With r²SCAN, we obtain for Ru at the Σ3 (110) twist grain boundary in bcc Mo (most stable site, one solute atom per 0.84 nm²) a shortest Ru-Mo distance from the solute of 2.68 Å, a Bader charge of the Ru solute of -0.85 e and a Voronoi volume of the Ru solute of 15.7 Å³.